DFT results

At the hybrid DFT (HSE06) level, the point defect Re_{Zr} in ordered Hf0.5Zr0.5O2 (No. 4) (alloy with ordered site occupancies) (remark: spin-orbit coupling matters here, and is left out; less sure for a partly filled d or f shell; the host's gap may be too narrow) shows a (-1/0) defect level above the top of the valence band of 4.42 eV and a (-1/0) defect level below the bottom of the conduction band of 1.32 eV.
According to hybrid DFT (HSE06), the Si_{Hf}–Vac_{O} pair in monoclinic hafnium oxide (at the O site with 3 Hf neighbors (average distance 2.08 Å), spin moment 0 μB in the -2 charge state and 1 μB in the -3 charge state, with the -2 charge state in a metastable structure) (remark: it has rearranged away from the named sites; one charge is never the lowest (negative U)) has a (-3/-2) defect level above the top of the valence band of 4.96 eV and a (-3/-2) defect level below the bottom of the conduction band of 0.76 eV.
According to DFT (r2SCAN), the Ga_{Si}–H_{i} pair in 4H-silicon carbide (No. 186) (lowest-energy structure taken separately for each charge) (remark: the pair may not be bound; its two charges lie on unlike sites or axes; not checked against measurements) has a (-2/0) defect level above the top of the valence band of 2.15 eV, a pressure derivative of the (0/-2) level position above the valence-band maximum of -1 meV/GPa and a linear pressure coefficient of E_CBM − ε(0/-2) of 3 meV/GPa.
According to HISS, the point defect Si_{Al} in α-alumina (No. 167) (spin-polarized, total moment 1 μB at charge state -2 and 0 μB at charge state -3) (remark: this method missed its lab check) has a (-3/-2) defect level above the top of the valence band of 8.49 eV and a (-3/-2) defect level below the bottom of the conduction band of 0.95 eV.